First-principles data

According to r²SCAN, YHf3Pd12 (space group P4/mmm) has a reflectivity at 450 nm of 63 %, a reflectivity at 550 nm of 61 %, a reflectivity at 633 nm of 56 % and a reflectivity at 650 nm of 55 %. According to r²SCAN, Ni9S8 (space group Fm-3m) has a 3d-projected local density of states at the Fermi level per eV per nickel atom of 0.83 and a 3p-projected local density of states at the Fermi level per eV per sulfur atom of 0.57. According to HSE, MgHg2Te3 (space group Cc) has a computed direct gap E_g^dir of 1.05 eV, a bandgap calculated with spin–orbit coupling (SOC) of 0.76 eV and a computed smallest same-k valence-to-conduction gap with SOC of 0.76 eV. At the r2SCAN+rVV10 shifted to the HSE06 gap level, C13H21NO3 (space group P2_1) shows a threshold energy for direct absorption of 1 per micrometer of 4.85 eV, a computed excess of the optical onset over the energy gap of 0.01 eV, a threshold energy for direct absorption of 10 per micrometer of 7.01 eV, an α at 589 nm (direct transitions only) of 0.00 per μm and an ideal solar cell efficiency η (thickness L = 0.5 μm, direct absorption) of 0.0 %. At the r2SCAN+U+rVV10 level, KNaFe2I8 (space group C2/m) shows an average volume of potassium atoms by Bader partitioning of 24.1 Å3, an average volume of sodium atoms by Bader partitioning of 10.1 Å3, an average volume of iron atoms by Bader partitioning of 14.2 Å3 and an average volume of iodine atoms by Bader partitioning of 53.0 Å3. According to r2SCAN+rVV10, NaBaSeF (space group P4/nmm) has a formation enthalpy of -2.7 eV/atom. According to r2SCAN+rVV10, CsIn2ZrCl8 (space group P-1) has a volume of 31 Å³/atom. At the r²SCAN level, HfNb3O6 (space group R-3) shows an average volume of hafnium atoms by Bader partitioning of 10.4 Å3, an average volume of niobium atoms by Bader partitioning of 12.2 Å3 and an average volume of oxygen atoms by Bader partitioning of 14.6 Å3. According to r2SCAN+U, GaMoF6 (space group R-3) has a saturation magnetic polarisation J_s of 0.34 T. At the r2SCAN+U level, Ce(CO3)F (space group P-62c) shows a principal EFG component V_zz at the C site of 3.17 ×10²¹ V/m² and an asymmetry parameter of the electric field gradient at C of 0.06. According to r²SCAN, Sc2PS (space group R-3m) has a hyperbolic bandwidth of 0.00 eV and a mean interband ε″ (800–2500 nm) of 2.8. At the r2SCAN+rVV10 level, RbKHgZnAs2 (space group P3m1) shows a ratio of absorption cross-section to particle volume for a small sphere suspended in water at wavelengths of 400 to 700 nm of 7.1 μm²/μm³ and a ratio of absorption cross-section to particle volume for a small sphere suspended in water at wavelengths of 700 to 1350 nm of 3.4 μm²/μm³.